DFT results

compound & system & functional & remark & result \\
\hline
amorphous SiO2 with 4.1 OH per nm² & reaction O-[C4H12NSi]* + Hf(OiPr)4 → O-Hf(OiPr)3* + [C4H12NSi]OiPr (Hf(OiPr)4 = tetraisopropoxohafnium) at a full inhibitor layer of bis(dimethylamino)dimethylsilane (bound by SiMe2(NMe2)2 + H* → SiC4H12N* + C2H7N; 2.1 per nm²), less one molecule per cell,, 1.45 nm² cell & optB88-vdW//r2SCAN+rVV10 & not checked against measurements; an unconfirmed saddle; one patch of a glass that a learned potential made; the reference layer relaxed to a lower form; the slab has a lower form & transition-state energy relative to the separated reactants 0.09 eV \\
amorphous Si$_3$N$_4$ with 4.3×10¹⁴ cm⁻² NH$_2$ and 4.3×10¹⁴ cm⁻² NH & reaction N-H* + Mo(NtBu)2(NMe2)2 → N-Mo(NtBu)2(NMe2)* + HNMe2 (Mo(NtBu)2(NMe2)2 = bis(tert-butylimido)bis(dimethylamido)molybdenum) at a full inhibitor layer of butanal (bound by butanal → C4H8O*; 0.9 per nm²), surface cell area 1.16 nm² & rev-vdW-DF2//r2SCAN+rVV10 & not checked against measurements; its edge-sharing tetrahedra may be unusually reactive; one patch of a glass that a learned potential made; the slab has a lower form & transition-state energy relative to the separated reactants -0.21 eV; ΔE$_{TS}$ = E$_{TS}$(with inhibitor) − E$_{TS}$(without inhibitor), best site on each surface 0.02 eV; reaction energy from the separated reactants to the adsorbed products -0.89 eV; overall reaction energy, separated reactants to separated products -0.56 eV \\